DFT results

WSi2, step along [1-11] on the (110) surface, C11b structure, unreconstructed, one layer high, from the vicinal (3 2 -1) surface with terraces 9.8 Å wide, second lowest-energy edge termination in PBEsol at midway chemical potentials, whose least coordinated atom is Si with 5 neighbours, with 1 more Si atom per period than the crystal and its terraces would have, for the Si atom with 9 neighbours within 3.13 Å by DFT-PBEsol => outward displacement from the bulk position normal to the vicinal surface 0.20 Å, mean signed deviation of bond lengths from their bulk values 1.7 %
Al2O3(01-12) slab (R-3c), corundum phase, outermost oxygen atom of a relaxed 17.4 Å (1×1) slab with two oxygen-terminated surfaces, cleaved across a 1.35 Å interlayer gap by DFT-r2SCAN => vertical shift from the bulk lattice site (positive towards the vacuum) -0.05 Å, lateral displacement relative to the bulk-terminated position 0.11 Å, q_Bader -1.64 e, nearest O–Al separation 1.773 Å
HfSi2(0 0 1) slab (Cmcm), C49 structure, axes c < a < b, 18.2 Å slab, relaxed in the 1×1 cell, cut between atomic planes 1.82 Å apart, with Hf and Si outermost on both sides, for the outermost Si atom by DFT-r2SCAN => vertical shift from the bulk lattice site (positive towards the vacuum) 0.14 Å, lateral displacement relative to the bulk-terminated position 0.26 Å, q_Bader -0.70 e, nearest-neighbour Si-Si distance 2.354 Å
Ir(1 1 1) slab (Fm-3m), 15.5 Å thick slab, relaxed (1×1) surface, cleaved between atomic layers 2.22 Å apart, Ir atom 2.16 Å below the topmost atom by DFT-r2SCAN => vertical shift from the bulk lattice site (positive towards the vacuum) 0.00 Å, lateral displacement relative to the bulk-terminated position 0.00 Å, q_Bader 0.08 e, nearest-neighbour Ir-Ir distance 2.673 Å
NiAl (Pm-3m), step along [1-11] on the (110) surface, unreconstructed, one layer high, from the vicinal (4 3 -1) surface with terraces 8.2 Å wide, for the Al atom with 12 neighbours within 2.98 Å by DFT-PBEsol => outward displacement from the bulk position normal to the vicinal surface 0.17 Å, mean signed deviation of bond lengths from their bulk values 1.1 %
Al3V(0 0 1) slab (I4/mmm), D022 structure, 16.5 Å slab, relaxed in the 1×1 cell, cut between atomic planes 2.06 Å apart, with Al outermost on one side and V and Al on the other, on the side cut with Al outermost, for the outermost Al atom by DFT-r2SCAN (remark: r2SCAN probably overstates the clean faces' magnetism) => vertical shift from the bulk lattice site (positive towards the vacuum) -0.03 Å, lateral displacement relative to the bulk-terminated position 0.00 Å, q_Bader -0.03 e, nearest-neighbour Al-Al distance 2.646 Å, local magnetic moment 0.04 μB
TiSi2(0 1 1) slab (Fddd), C54 structure, axes b < a < c, 16.7 Å slab, relaxed in the 1×1 cell, cut between atomic planes 2.08 Å apart, with Ti and Si outermost on both sides, for the Ti atom 0.01 Å below the outermost atom by DFT-r2SCAN (remark: r2SCAN probably overstates the clean faces' magnetism) => vertical shift from the bulk lattice site (positive towards the vacuum) -0.07 Å, lateral displacement relative to the bulk-terminated position 0.04 Å, q_Bader 1.18 e, nearest Ti–Si separation 2.506 Å
Co (P6_3/mmc), close-packed ledges of alternating A and B character on the (0001) surface plane, unreconstructed monatomic steps, vicinal (01-18) surface, terrace width 8.5 Å, averaged over the two alternating steps and over Co atoms with coordination number 9 (cutoff 2.92 Å) by DFT-PBEsol => outward displacement from the bulk position normal to the vicinal surface -0.04 Å, mean signed deviation of bond lengths from their bulk values -0.9 %, occupied d-band center relative to the Fermi level -2.04 eV, local magnetic moment 1.70 μB
Cu (Fm-3m), A-type step on the (111) surface, unreconstructed monolayer-high step modeled by a (223) vicinal slab with 10.2 Å terraces, at the Cu site having 10 neighbors within a radius of 3.03 Å by DFT-PBEsol => outward displacement from the bulk position normal to the vicinal surface 0.05 Å, mean signed deviation of bond lengths from their bulk values 0.2 %, occupied d-band center relative to the Fermi level -2.65 eV
Ta (Im-3m), step edge parallel to [1-10] between (110) terraces, unreconstructed monolayer-high step modeled by a (7 7 -2) vicinal slab with 11.5 Å terraces, at the Ta site having 13 neighbors within a radius of 3.41 Å by DFT-PBEsol => outward displacement from the bulk position normal to the vicinal surface 0.12 Å, mean signed deviation of bond lengths from their bulk values -0.3 %, occupied d-band center relative to the Fermi level -1.77 eV
TiN (Fm-3m), open step along [11-2] on the N-terminated (111) surface, unreconstructed, one layer high, from the vicinal (153) surface with terraces 4.5 Å wide, second lowest-energy edge termination in PBEsol at midway chemical potentials, whose least coordinated atom is N with 2 neighbours, stoichiometric, for the N atom with 5 neighbours within 2.53 Å by DFT-PBEsol => outward displacement from the bulk position normal to the vicinal surface -0.11 Å, mean signed deviation of bond lengths from their bulk values 0.8 %
HfN(1 1 0) slab (Fm-3m), 16.0 Å thick slab, relaxed (1×1) surface cell, cleaved between planes 1.60 Å apart, both surfaces terminated by Hf and N, N atom 0.09 Å below the topmost atom by DFT-r2SCAN (remark: r2SCAN probably overstates the clean faces' magnetism) => vertical shift from the bulk lattice site (positive towards the vacuum) -0.12 Å, lateral displacement relative to the bulk-terminated position 0.00 Å, q_Bader -1.76 e, nearest N–Hf separation 2.116 Å, local magnetic moment 0.00 μB
MoSi2, step edge parallel to [1-10] between (110) terraces, C11b structure, unreconstructed, one layer high, from the vicinal (2 2 -1) surface with terraces 15.6 Å wide, second lowest-energy edge termination in PBEsol at midway chemical potentials, whose least coordinated atom is Si with 5 neighbours, stoichiometric, mean over the Si atoms with 8 neighbours within 3.13 Å by DFT-PBEsol => outward displacement from the bulk position normal to the vicinal surface -0.03 Å, mean signed deviation of bond lengths from their bulk values -0.4 %
LiNbO3 (R3c), (01-12) surface, LiNbO3-type structure, 18.7 Å slab, relaxed in the 1×1 cell, cut between atomic planes 0.98 Å apart, with Li outermost on one side and O on the other, on the side cut with O outermost, for the O atom 0.88 Å below the outermost atom by DFT-r2SCAN (remark: may depend on the slab's thickness) => vertical shift from the bulk lattice site (positive towards the vacuum) 0.22 Å, lateral displacement relative to the bulk-terminated position 0.23 Å, q_Bader -1.24 e, nearest O–Nb separation 1.913 Å
Rh (Fm-3m), step along [010] on the (100) surface, unreconstructed, one layer high, from the vicinal (701) surface with terraces 13.2 Å wide, mean over the Rh atoms with 8 neighbours within 3.20 Å by DFT-PBEsol => outward displacement from the bulk position normal to the vicinal surface -0.08 Å, mean signed deviation of bond lengths from their bulk values -1.2 %, occupied d-band center relative to the Fermi level -2.41 eV
Ru (P6_3/mmc), step edge parallel to [0001] between (10-10) terraces, 11-fold coordinated Ru atom (cutoff 3.15 Å) on the unreconstructed (3-1-20) vicinal surface, monolayer-high steps, 6.7 Å wide terraces with closely spaced top two planes, edge termination second lowest in PBEsol energy, with 5-fold coordinated Ru as its least coordinated atom by DFT-PBEsol => outward displacement from the bulk position normal to the vicinal surface 0.01 Å, mean signed deviation of bond lengths from their bulk values 0.1 %, occupied d-band center relative to the Fermi level -3.10 eV
CoSi2(1 0 0) slab (Fm-3m), fluorite-type structure, 15.9 Å slab, relaxed in the 1×1 cell, cut between atomic planes 1.33 Å apart, with Co outermost on one side and Si on the other, on the side cut with Co outermost, for the Si atom 1.24 Å below the outermost atom by DFT-r2SCAN (remark: r2SCAN probably overstates the clean faces' magnetism) => vertical shift from the bulk lattice site (positive towards the vacuum) 0.00 Å, lateral displacement relative to the bulk-terminated position 0.00 Å, q_Bader 0.67 e, nearest Si–Co separation 2.249 Å, local magnetic moment 0.00 μB
Ag (Fm-3m), B step edge (close-packed, triangular microfacet) on the (111) face, unreconstructed monolayer-high step modeled by a (775) vicinal slab with 15.7 Å terraces, at the Ag site having 11 neighbors within a radius of 3.44 Å by DFT-PBEsol => outward displacement from the bulk position normal to the vicinal surface 0.05 Å, mean signed deviation of bond lengths from their bulk values 0.1 %, occupied d-band center relative to the Fermi level -4.30 eV
C(1 1 1) slab (Fd-3m), 18.5 Å thick slab, relaxed (1×1) surface, cleaved between atomic layers 1.54 Å apart, C atom 2.00 Å below the topmost atom by DFT-r2SCAN => vertical shift from the bulk lattice site (positive towards the vacuum) -0.01 Å, lateral displacement relative to the bulk-terminated position 0.00 Å, q_Bader -0.01 e, nearest-neighbour C-C distance 1.535 Å, local magnetic moment 0.14 μB
NiSi2, A-type step on the (111) surface, fluorite phase, 8-coordinate Si atom (bond cutoff 2.80 Å) on the unreconstructed (223) vicinal surface, stoichiometric steps one trilayer high, 15.4 Å wide terraces capped by a full Si–Ni–Si trilayer, edge termination favoured by PBEsol at midpoint chemical potentials, with minimum coordination 5 at Si by DFT-PBEsol => outward displacement from the bulk position normal to the vicinal surface 0.20 Å, mean signed deviation of bond lengths from their bulk values 1.6 %
Mo (Im-3m), step along the [01-1] direction, of the type produced by an offcut toward (111), on the (211)-oriented surface, unreconstructed monolayer-high step modeled by a (433) vicinal slab with 6.3 Å terraces, at the Mo site having 7 neighbors within a radius of 3.25 Å by DFT-PBEsol => outward displacement from the bulk position normal to the vicinal surface -0.27 Å, mean signed deviation of bond lengths from their bulk values -4.6 %, occupied d-band center relative to the Fermi level -2.08 eV
MgO(1 1 0) slab (Fm-3m), Mg atom 1.36 Å beneath the outermost atom of a relaxed 1×1 slab, Mg–O-terminated on both sides, thickness 16.3 Å, interlayer spacing 1.48 Å at the cleavage plane by DFT-r2SCAN => vertical shift from the bulk lattice site (positive towards the vacuum) 0.08 Å, lateral displacement relative to the bulk-terminated position 0.00 Å, q_Bader 1.66 e, nearest Mg–O separation 2.015 Å
AlRu (Pm-3m), ledge along [011] on the (100) surface terminated by the Al layer, unreconstructed, one layer high, from the vicinal (5 -1 1) surface with terraces 10.5 Å wide, third lowest-energy edge termination in PBEsol at midway chemical potentials, whose least coordinated atom is Al with 7 neighbours, with 1 fewer Al atom per period than the crystal and its terraces would have, for the Ru atom with 12 neighbours within 3.09 Å by DFT-PBEsol => outward displacement from the bulk position normal to the vicinal surface 0.07 Å, mean signed deviation of bond lengths from their bulk values -0.6 %, occupied d-band center relative to the Fermi level -2.23 eV
Al(3 1 0) slab (Fm-3m), 15.8 Å thick slab, relaxed (1×1) surface, cleaved between atomic layers 0.63 Å apart, Al atom 1.79 Å below the topmost atom by DFT-r2SCAN => vertical shift from the bulk lattice site (positive towards the vacuum) -0.02 Å, lateral displacement relative to the bulk-terminated position 0.01 Å, q_Bader -0.01 e, nearest-neighbour Al-Al distance 2.764 Å